First-principles data

RPBE gives the (0001) surface of Ru8PdPt in R3m an energy of hydrogen adsorption with the revised Perdew–Burke–Ernzerhof (RPBE) functional of -0.17 eV.
RPBE gives the (100) surface of TiNb4S4 in C2/m (slab: large) an energy of hydrogen adsorption with the revised Perdew–Burke–Ernzerhof (RPBE) functional of 0.00 eV.
RPBE predicts that Cu7Ga8Se16 in P-4 (remark: −0.48 eV on another face) has an energy of hydrogen adsorption with the revised Perdew–Burke–Ernzerhof (RPBE) functional of -0.15 eV.
RPBE gives Tm3Pd3Ga8 (001) in Immm an energy of hydrogen adsorption with the revised Perdew–Burke–Ernzerhof (RPBE) functional of -0.13 eV.
RPBE predicts that Pr12In5As9 (2-1-13) in P31m has an energy of hydrogen adsorption with the revised Perdew–Burke–Ernzerhof (RPBE) functional of -0.29 eV.
RPBE gives Lu2Mg2NiCuBi4 (01-18) in R3m (remark: relaxed again to a volume 12% larger than its try's) an energy of hydrogen adsorption with the revised Perdew–Burke–Ernzerhof (RPBE) functional of -0.22 eV.
RPBE gives the (001) surface of Ni3GeSb in Pnma an energy of hydrogen adsorption with the revised Perdew–Burke–Ernzerhof (RPBE) functional of -0.29 eV, an energy of sulfur adsorption with the revised Perdew–Burke–Ernzerhof (RPBE) functional of -0.93 eV and a RPBE adsorption energy difference E_ads(H) − E_ads(S) of 0.65 eV.
RPBE gives the (111) surface of LiPd2Ga in P4/mmm (slab: large) an energy of hydrogen adsorption with the revised Perdew–Burke–Ernzerhof (RPBE) functional of -0.22 eV, an energy of sulfur adsorption with the revised Perdew–Burke–Ernzerhof (RPBE) functional of -0.91 eV and a RPBE adsorption energy difference E_ads(H) − E_ads(S) of 0.69 eV.
RPBE gives IrPtGe2 (101) in Pmn21 (slab: large) an energy of hydrogen adsorption with the revised Perdew–Burke–Ernzerhof (RPBE) functional of -0.16 eV, an energy of sulfur adsorption with the revised Perdew–Burke–Ernzerhof (RPBE) functional of -0.44 eV and a RPBE adsorption energy difference E_ads(H) − E_ads(S) of 0.29 eV.
RPBE gives the (10-110) surface of Fe2Co2NiAl5 in R-3m (slab: large) an energy of hydrogen adsorption with the revised Perdew–Burke–Ernzerhof (RPBE) functional of -0.63 eV, an energy of nitrogen adsorption with the revised Perdew–Burke–Ernzerhof (RPBE) functional of -0.69 eV and a RPBE adsorption energy difference E_ads(H) − E_ads(N) of 0.06 eV.
RPBE predicts that PrPtSn (11-21) in P-62m has an energy of hydrogen adsorption with the revised Perdew–Burke–Ernzerhof (RPBE) functional of -0.44 eV, an energy of adsorption of CH3 (GGA-RPBE) of 0.74 eV and a RPBE adsorption energy of H relative to that of CH3 of -1.17 eV.
RPBE predicts that TiNbC2 (10-14) in R-3m (slab: large) has an energy of hydrogen adsorption with the revised Perdew–Burke–Ernzerhof (RPBE) functional of 0.11 eV.